Formula  System  Theory  Remark  ΔE(triplet → singlet) excluding zero-point energy [eV]
gaseous Mo(acac)3⁺  triplet, cation of: tris(acetylacetonato)molybdenum  r²SCAN-D4//ωB97X-D3(BJ)  the singlet is spin-contaminated, so the true gap is probably about twice this  0.27